DFT results

1. Pt6Ge3Si (space group C2/m), Pd-on-Pt substitution (next to 3 Ge, 5 Pt and 2 Si), on 1 of 18 sublattice sites: r²SCAN unit-cell parameter a 12.34 Å, b-axis lattice constant 3.349 Å, lattice constant c 7.655 Å, average bond length at the dopant site (10 nearest neighbors) 2.732 Å, volumetric strain based on volume per atom -0.137 %
2. MgLa2(0 0 1) surface (space group Cmcm), film thickness 5.7 Å: r2SCAN+SOC (remark: doubtful: the cells may differ in a second way, such as a distortion that only some of them made, so their differences needn't come from the stated change) workfunction 3.22 eV
3. Hf4PtSe6Te4 (space group P3m1), neutral antisite Pt on the Se sublattice (site 4 of 6), supercell of 45 atoms: HSE06+D3(BJ) (remark: doubtful: the average over energy may be far from the value at the Fermi level itself, and can even change the other way) density of states within about 0.4 eV of the Fermi energy 0.083 states/eV per atom
4. Ru2Ni (space group Cmcm): mBEEF calculated band gap 0.00 eV
5. B-type Sc2O3, P-on-O substitution (site 3 of 5), on 1 of 27 sublattice sites: r2SCAN0 calculated HOMO-LUMO gap 2.467 eV, total spin moment per cell 1 Bohr magnetons, highest spin moment of any atom 0.446 Bohr magnetons
6. Hg2Zn4SeTe5 (space group P3m1), neutral Te vacancy defect (site 1 of 5), supercell of 36 atoms: HSE calculated maximum bandgap in the neighbourhood of the Fermi energy 1.075 eV, calculated HOMO-LUMO gap 1.075 eV
7. Ag5Al (space group P-3m1): SCAN+rVV10 density of states within about 0.2 eV of the Fermi energy 0.260 states/eV per atom
8. PtAu3In2 (space group C2/m): GGA-PBEsol unit-cell parameter a 13.38 Å, b-axis lattice constant 3.380 Å, lattice constant c 10.54 Å
9. ZnAl2O4 spinel (space group Fd-3m): CAM-B3LYP calculated maximum bandgap in the neighbourhood of the Fermi energy 9.340 eV, calculated HOMO-LUMO gap 9.340 eV
10. Ga6P3AsSb2 (space group P3m1), Sn-on-Sb substitution (site 2 of 2), on 1 of 6 sublattice sites: r²SCAN unit-cell parameter a 4.023 Å, lattice constant c 20.00 Å, average bond length at the dopant site (4 nearest neighbors) 2.561 Å, volumetric strain based on volume per atom -0.309 %
11. CaAgRhH6 (space group F-43m), In-on-Ca substitution, on 1 of 8 sublattice sites: MACE-MPA-0 (machine-learned potential) substitution energy E_sub 2.74 eV
12. HfO2(0 1 0) surface (space group C2/m), film thickness 11.8 Å: HSE VBM depth below vacuum 7.55 eV